compound; symmetry; method; volume [Å³ per atom]
MoW₂Ta₃; P4/mmm; r2SCAN meta-GGA; 17
C₂₈H₂₀Cl₂F₁₀P₂Pt; P1̄; r2SCAN+rVV10; 11
C₁₀H₂₂O₂Sn; P1̄; r2SCAN+rVV10; 8
Y2MgIr2; Immm; r2SCAN meta-GGA; 21